Computed values

wurtzite GaN (P63mc), Pb on Ga's site, net spin 1 μB at charge 0 and 0 μB at charge -1
functional: HISS
remark: such values missed their lab check
vertical photoionization energy (electron release from charge -1): 1.29 eV
vertical emission energy if radiative (hole capture at charge -1): 2.77 eV

bare (001) face of TiSi$_2$ in the C54 structure (Strukturbericht notation), MoF6 adsorbed, simulation cell cross-section 1.57 nm²
functional: r²SCAN+rVV10
remark: a lower, reacted state exists; includes a rearrangement of the surface; the adsorbed molecule has a nearly broken bond; the slab has a lower form
change in the cell's dipole moment on adsorption (positive if its positive end points outward): -0.99 e Å
change in work function on adsorption: 1.12 eV
zero-point correction to the adsorption energy: 0.02 eV
harmonic entropy of adsorption (250 °C, 1 bar): -190 J/(mol K)

one Cu atom on free-standing single-layer 1H-MoS$_2$ with 3 vacant S columns around one ring, adatom at its binding site
functional: r²SCAN+rVV10
remark: this method missed its lab check
distance from the sheet's mid-plane: 1.81 Å

non-crystalline In–Ga–Zn oxide with [In]:[Ga]:[Zn] = 10:1:1, In atom (bonded to 6 O at 2.09 to 2.31 Å), no defects, quench #4
functional: r²SCAN with semicore states
remark: such values missed their lab check, which had only other elements; a learned potential made the glass
quadrupole coupling C_Q of ¹¹⁵In: -238 MHz

chlorinated monoclinic HfO$_2$($\bar{1}$11) bearing 2.3 terminal Cl nm⁻² and 6.9 bridging Cl nm⁻², etch step *HfCl2 + *O + HF(g) + HF(g) → *HfCl2-F + *O-H + HF(g) (HF splitting its H-F bond over HfCl2 and O, with a second HF as the proton's relay), at a site where one Hf atom starts bonded to O at 1.98, O at 2.03, O at 2.06, O at 2.17, O at 2.31, Cl at 2.42, Cl at 2.73 Å, 1.31 nm² cell
functional: HSE06-D3(BJ)//r²SCAN+rVV10
remark: not checked against measurements; a better way to the gas may need less; a higher saddle may lie on the way; includes the strain of a crowded layer
overall barrier (largest rise from any state to a later one, desorption included): 1.54 eV

scission of CH$_3$O* into CH$_3$* and O* on Si-terminated MnP-type RhSi(011) (cell axes ordered b < a < c)
functional: harmonic transition-state theory on rev-vdW-DF2
remark: this method missed its lab check on barriers
log10 of the forward rate constant in s⁻¹ (200 °C): -10.6
log10 of the forward rate constant in s⁻¹ (300 °C): -6.6
log10 of the forward rate constant in s⁻¹ (400 °C): -3.8
log10 of the backward rate constant in s⁻¹ (300 °C, per site at unit coverages): -5.7

chlorine-covered silicon (001)-2×1 surface containing rebonded SB steps, reaction Ge2H6(g) + Cl* → GeH3* + GeH3Cl(g) (exchange with a surface group; the two bonds swap partners) at a surface Si atom that is rebonded to a step, periodic surface cell, 4.73 nm²
functional: r²SCAN+rVV10
remark: not checked against measurements
adsorption energy before reaction (negative if bound): -0.33 eV
reaction energy (from the separated reactants to the separated products, at the best site found): 0.11 eV

gas-phase reaction Al(C2H5)I2 → AlHI2 + C2H4
functional: optB88-vdW//PBE0-D3(BJ)
remark: the same calculation in ωB97M-V missed its lab check on main-group barriers
activation enthalpy at 298 K (one step): 129.8 kJ/mol

reaction C2H4* → 2 CH2* on Si-terminated hexagonal MoSi2(10-11)
functional: rev-vdW-DF2
remark: this method missed its lab check; a much lower path may exist
activation barrier from the adsorbed reactant: 1.51 eV
energy of the transition state relative to the gas-phase reactant: 0.06 eV

otherwise H-covered Si(001)-2×1, with its top layer of Ge, reaction Cl* + H* → HCl(g) (recombinative desorption; both atoms leave one Ge atom) with both atoms from the first of two neighbouring top atoms that aren't dimerised (GeH-Cl and GeH-H), 2.36 nm² cell
functional: r²SCAN+rVV10
H-Cl distance at the transition state (a bond that the reaction forms): 1.57 Å
Ge-H distance at the transition state (a bond that the reaction breaks): 1.70 Å
Ge-Cl distance at the transition state (a bond that the reaction breaks): 2.70 Å
lower bound on the transition state's imaginary frequency: 651 cm-1

aqueous [Ni(C2H3N3)(H2O)5]²⁺, octahedral, triplet, ligand bound by 1 ring N, protonated at ring N; ligand, in any protonation state: 1,2,3-triazole
functional: B3LYP-D4/C-PCM with no outer waters
remark: a structure keeps a stray imaginary mode
bond length from Ni to the ligand's ring N: 2.057 Å
bond length from Ni to water: 2.098 Å

NH$_3$ adsorbed on the clean Ru(0001) surface, associative (non-dissociative) adsorption at 0.99 nm⁻²
functional: r²SCAN+rVV10
remark: this method missed its lab check
adsorption energy (negative if bound): -1.30 eV

clean W(110) vs. a-Si$_3$N$_4$ bearing 4.3 NH$_2$/nm² and 4.3 NH/nm², initial uptake of MoF6 after the inhibitor 3-hexyne (100 Pa; a layer with a one-molecule gap in each cell wherever it stays), 10 Pa precursor partial pressure
functional: transition-state theory on optB88-vdW//r²SCAN+rVV10 (no better than guessing on published processes)
remark: r2SCAN+rVV10 missed its lab check on sticking probabilities; first steps on ideal surfaces, not a film's selectivity; one patch of a glass that a learned potential made; the limits are for a further step that takes 1 s or no time; the slab has a lower form; this approach missed its lab check on selectivity; uptake on W(110) may be too high
lower limit of log10 of the uptake rate on W(110) over that on Si3N4 (550 °C): 1.4
upper limit of log10 of the uptake rate on W(110) over that on Si3N4 (550 °C): 2.4

free pair of neutral rubidium and lead atoms, energy: CM frame, scattering: classical, potential: repulsive part, state: lowest found
functional: scalar-relativistic ωB97M-V
remark: not checked against measurements
momentum-transfer cross section (at 100 eV): 5.76 Å²
momentum-transfer cross section (at 300 eV): 3.59 Å²
momentum-transfer cross section (at 1000 eV): 2.02 Å²
momentum-transfer cross section (at 3000 eV): 1.10 Å²

splitting of surface-bound HF into fluorine and hydrogen adatoms on the (110) face of molybdenum precovered with 10.7 oxygen atoms per square nanometer, cell cross-section 1.12 nm^2
functional: harmonic transition-state theory on r²SCAN+rVV10//rev-vdW-DF2
remark: the same calculation in rev-vdW-DF2 missed its lab check on clean surfaces' barriers; the layer has a lower arrangement that the search missed
log10 of the forward rate constant in s⁻¹ (200 °C): 6.4
log10 of the forward rate constant in s⁻¹ (300 °C): 7.6
log10 of the forward rate constant in s⁻¹ (400 °C): 8.4
log10 of the reaction probability per collision from the gas (300 °C, if the layer doesn't block it): -3.3

beta-Ga2O3 (C2/m), N on O's site, on the 4i site with 3 Ga neighbours at a mean 1.87 Å
functional: HSE06
distance from the N atom to its nearest neighbour, O (charge +1): 1.53 Å
displacement of the N atom from the lattice site (charge +1): 0.59 Å
distance from the N atom to its nearest neighbour, Ga (charge 0): 1.88 Å
displacement of the N atom from the lattice site (charge 0): 0.03 Å
distance from the N atom to its nearest neighbour, Ga (charge -1): 1.80 Å
displacement of the N atom from the lattice site (charge -1): 0.06 Å